Simulation summary

Calculations on N substituting for S in zinc-blende CdS (F-43m) (1 in 16) with DFT (PBE) yield an a-axis length of 5.880 Å, an average distance from the dopant site to its 4 nearest neighbors of 2.204 Å and an atomic volume change ΔΩ/Ω_0 of -2.858 %.
Calculations on WMoTe4 (Cm, no. 8) with MACE-MPA-0+D3(BJ) (machine-learned potential) yield a lowest zone-center optical phonon frequency (negative if imaginary) of 68.03 cm⁻¹.
With MS2, we obtain for a (1 0 0) slab of hafnium(IV) oxide (P42/nmc, no. 137) (thickness t = 3.5 Å) a calculated minimum direct band gap of 4.179 eV. Experimentally, bulk HfO2 (phase not stated) has a smallest direct gap of 5.9 eV.
Calculations on Ti4AlSi3 (I4/mmm, no. 139) with r2SCAN meta-GGA yield a density of states N(E) averaged over approximately E_F ± 0.4 eV of 0.571 states/eV per atom.